First-principles data

formula, symmetry, system, theory, remark, result
stannite Cu2CdGeSe4, I-42m, "Cl substituting for Se, 1 in 16", r²SCAN, -, lattice constant a 5.762 Å; lattice constant c 11.22 Å; mean distance from the doped site to its 4 nearest neighbours 2.621 Å; change in volume per atom 0.865 %
Mo3WPt8, C2/m, -, TM, doubtful: it includes the strain energy of another functional's geometry, energy of mixing from WPt2 and MoPt2 in the Immm structure -0.910 meV/atom
BaAl2S4 (barium aluminum sulfide), I422, "(100) face, t_film = 7.7 Å", GGA-PBEsol, -, surface energy 0.24 J/m2
Mg3CdTe4, P-4m2, "Se_Te defect (next to 2 Cd and 2 Mg), 1/16 substitution", AM05, doubtful: it includes the strain energy of another functional's geometry, substitution energy -0.47 eV